Compound; Symmetry; System; Theory; Remark; Static dielectric constant κ; experiment
BeZnSeTe; P3m1; +1.5% biaxial strain in the (0001) plane; PBE; doubtful; 9.8; -
YScInN3; P3m1; -; PBEsol; -; 45.8; -
InGaP2; Pmn2_1; (001) in-plane biaxial strain of -1.5%; PBE; doubtful; 13.8; -
cubic perovskite SrSnO3; -; -; PBE; doubtful; 90.3; SrSnO3 (Pnma): static permittivity = 12 (ceramic)
CsBr2F; P4/mmm; -; LDA; -; 36.0; -
KMgSb; P4/nmm; (110) in-plane biaxial strain of -1.5%; LDA; doubtful; 11.9; -
double perovskite Ba2CaTeO6; -; at 3 GPa; PBEsol; doubtful; 16.8; -
GaAlP2; P-4m2; +3% uniaxial strain along [100], other dimensions held; PBEsol; -; 12.0; -
CsKCl2; R-3m; at 2 GPa; PBEsol; -; 4.9; -
CuAu-ordered Ga2PAs; P-4m2; -; PBE; doubtful; 14.9; -
Na2HCl; R-3m; +3% biaxial strain in the (0001) plane; PBEsol; -; 10.4; -
Ga3AlP4; Amm2; -; PBEsol; -; 12.1; -
hexagonal InGaO3; P63/mmc; -2% biaxial strain in the (0001) plane; PBEsol; -; 12.5; -
sphalerite (ZnS); -; at 4 GPa; PBE; -; 8.7; ZnS (β, F-43m) at ambient pressure: static permittivity = 8.3
3C-SiC; F-43m; -2% biaxial strain in the (111) plane; PBE; -; 10.2; unstrained SiC (3C, F-43m): static permittivity = 10
MgZnO2; P4mm; uniaxially strained by -1.5% along [001]; PBEsol; -; 16.0; -
LiCuBr2; P-4m2; -1.5% biaxial strain in the (001) plane; PBE+D3(BJ); -; 5.7; -
MgH4ZnO4; P2/m; (100) in-plane biaxial strain of -2.4%; PBE+D3(BJ); -; 8.5; -
sulvanite-type Cu3TaSe4; -; -; r2SCAN; -; 6.8; -
Mg3PAs; Pmm2; -; PBEsol; doubtful; 13.1; -
hydrophilite (CaCl2); -; (100) in-plane biaxial strain of +1%; PBEsol; -; 7.2; unstrained CaCl2 (deformed rutile, Pnnm): static permittivity = 10.5
fluorite TiO2; -; at 6 GPa; PBE; -; 1340.4; TiO2 (phase not stated) at ambient pressure: static permittivity = 85 (at 10 GHz)
Ba2ZrPbO6; I4/m; -; PBEsol; -; 31.3; -
CdTe; -; +1% axial strain along [111] at fixed cross-section; PBEsol; doubtful; 12.7; unstrained CdTe (zincblende, F-43m): static permittivity = 10.2 (300 K)